Computed values

Compound	Space group	Case	Method	Remark	Normal Hall coefficient at 295 K (low field, negative for n-type conduction) [×10⁻¹⁰ m³/C]
Sr-Rh compound Sr2Rh	Fm-3m	relaxed using the r2SCAN functional	r2SCAN + Boltzmann transport with a constant relaxation time	this method missed its lab check on Hall coefficients for a constant mean free path; the lattice has imaginary phonons at 295 K in one or more functionals	-2.79